Crystal & Symmetry & Functional & Mass per unit volume [g/cm3] & Formation energy with respect to competing phases [meV/atom] & Cohesive energy [eV/atom] \\
\hline
orthorhombic RbClO$_{2}$ & Cmcm & r2SCAN & 3.17 & 357 & 2.70 \\